Calculated properties

a (010)-oriented C₆Nb₅Ti surface in C2/m, No. 12 (14.1 Å thick) was studied in BEEF-vdW (remark: doubtful: it includes the strain energy of another functional's geometry), where its γ_surf equals 3.20 J/m^2. The (110) surface of Y4RuCu3 in P4/mmm (4.8 Å film) was studied in DFT-PBEsol, where its γ_surf equals 1.17 J/m^2. A neutral Y vacancy (3-fold site) in Y5Ga2Sn in Fmmm (32-atom cell) was studied in r2SCAN+SOC, where its density of states within about 0.4 eV of the Fermi energy equals 0.786 states/eV per atom. a (100)-oriented Cu₂O₈Ru₃ surface in C2/m, No. 12 (4.7 Å thick) was studied in DFT (LDA), where its density of states within about 0.2 eV of the Fermi energy equals 0.770 states/eV per atom, its spin polarisation of the electronic states near the Fermi level equals -25.33 % and its maximum spin magnetic moment on a single atom equals 0.640 Bohr magnetons. Within DFT-r2SCAN, a (001)-cut slab of AlNi₂Pt₆ (approximately 8 Å thick, indexed in the ordered unit cell, with Pd on the outermost Pt sites) is found to have a net magnetization of 0.31 μ_B/atom. a (010)-oriented Ca₂CrNbO₆ surface in P2₁/c, No. 14 (8.2 Å thick) was studied in DFT-HSE06 (remark: not the ground state), where its maximum spin magnetic moment on a single atom equals 2.576 Bohr magnetons. A free-standing 2D crystal of Se₄TeZr in C2/m, No. 12 (2-layer) was studied in r2SCAN+D3(BJ), where its calculated minimum direct band gap equals 0.999 eV. InIr₂Mg in Fm-3m, No. 225 was studied in DFT-PBEsol, where its density of states within about 0.4 eV of the Fermi energy equals 0.376 states/eV per atom. Within PET-OMAD-S (machine-learned potential), C₆Nb₃Ta₂Ti₃ in Pm, No. 6 is found to have a polycrystalline transverse sound velocity of 3.850 km/s and a θD^el of 559.1 K. Within DFT-PBEsol, a neutral missing La atom (next to 2 Au and 5 Pt) in AuLa₄Pt₃ in Pmm2, No. 25 (relative to the pure elements, supercell of 32 atoms) (remark: doubtful) is found to have a formation enthalpy of 3.25 eV. Within DFT (LDA), Cd₄SSe₃ in C2/m, No. 12 (remark: doubtful) is found to have a density of states within about 0.4 eV of the Fermi energy of 0.325 states/eV per atom. Within DFT-HSE06, a neutral C-on-Mo antisite (site 1 of 2) in TiMoSiC3 in P3m1 (48-atom cell, from the pure elements) (remark: doubtful: it includes the strain energy of another functional's geometry) is found to have a formation enthalpy of 1.54 eV.